Calculated properties

When Fr2KI3 (space group P-3m1) (P3m1 ordering, 33% unlike pairs) is calculated with PBEsol, the energy relative to the P-3m1 ordering with 33% unlike pairs is -0.009 meV per atom.

When Al3SbAs2 (space group P-3m1) (P3m1 ordering, 17% unlike pairs) is calculated with HSE06 (remark: doubtful: it includes the strain energy of another functional's geometry), the energy relative to the P-3m1 ordering with 33% unlike pairs is 0.174 meV per atom.

When SrY2S3 (space group P-3m1) (P3m1 order with 33% unlike pairs) is calculated with MACE-MPA-0 (machine-learned potential) (remark: doubtful: a label or description may not fit the structure that was computed), the energy relative to the P-3m1 ordering with 33% unlike pairs is 6.726 meV per atom.